Calculated properties

compound; space group; case; theory; result
V4C2PS; P-6m2; (11-20) surface, 6.1 Å film; hybrid DFT (HSE06); electronic DOS in a window of about ±0.2 eV centered on the Fermi energy 0.594 states/eV per atom
full-Heusler TiPd2Sn; -; (110) surface plane, film 4.5 angstroms in thickness; DFT (r2SCAN); electronic DOS in a window of about ±0.2 eV centered on the Fermi energy 0.892 states/eV per atom
rhombohedral Ti2CSb; R-3m, no. 166; (11-20) surface plane, film 6.4 angstroms in thickness; HISS; electronic DOS in a window of about ±0.2 eV centered on the Fermi energy 0.342 states/eV per atom
tetragonal MoRh3Zn2; P4/mmm, no. 123; (101) surface plane, film 8.2 angstroms in thickness; r²SCAN+SOC; electronic DOS in a window of about ±0.2 eV centered on the Fermi energy 0.717 states/eV per atom
TaPd2; I4/mmm; (001) surface, 16.7 Å film; optPBE-vdW; electronic DOS in a window of about ±0.2 eV centered on the Fermi energy 0.658 states/eV per atom
hexagonal Pt2Te; P6_3/mmc, no. 194; (11-20) surface plane, film 7.8 angstroms in thickness; hybrid DFT (HSE06); electronic DOS in a window of about ±0.2 eV centered on the Fermi energy 0.380 states/eV per atom
orthorhombic Mg5Rh6Bi; Cmmm, no. 65; (010) surface plane, film 6.6 angstroms in thickness; HISS; electronic DOS in a window of about ±0.2 eV centered on the Fermi energy 0.362 states/eV per atom
rhombohedral Ag2MoBr6; R-3, no. 148; -; optB86b-vdW+SOC; "electronic DOS in a window of about ±0.2 eV centered on the Fermi energy 0.532 states/eV per atom; maximum local spin moment 1.805 μ_B; maximum absolute local orbital moment 0.065 μ_B"
tetragonal NbNiAl2; I-4m2, no. 119; -; hybrid DFT (HSE06); "electronic DOS in a window of about ±0.2 eV centered on the Fermi energy 0.602 states/eV per atom; average v_F 4.304 10⁵ m/s"
trigonal Rh2Co; P-3m1, no. 164; -; DFT (r2SCAN); "electronic DOS in a window of about ±0.2 eV centered on the Fermi energy 1.151 states/eV per atom; degree of spin polarisation around E_F -22.33 %; maximum local spin moment 2.094 μ_B"
tetragonal ScFe4As2; P4_2/mnm, no. 136; (100) surface plane, film 3.5 angstroms in thickness; DFT (PBEsol); "electronic DOS in a window of about ±0.2 eV centered on the Fermi energy 0.902 states/eV per atom; degree of spin polarisation around E_F 0.72 %; maximum local spin moment 2.476 μ_B"
NbNi; P4/mmm; (101) surface, 13.2 Å film; r²SCAN+rVV10; electronic DOS in a window of about ±0.2 eV centered on the Fermi energy 1.058 states/eV per atom